Simulation summary

GaMgCsF6 [Imma] by r2SCAN+rVV10 → formation energy -3.37 eV/atom
orthorhombic calcium hafnate by MPB, on r2SCAN with the gap of HSE06 → least pitch of two waveguides at 532 nm 1001 nm
Sc2HgO4 [C2/m] by r2SCANh → volume 12.5 Å³/atom
Ta2Ca4O9 [P-3c1] by r2SCANh → volume 13.4 Å³/atom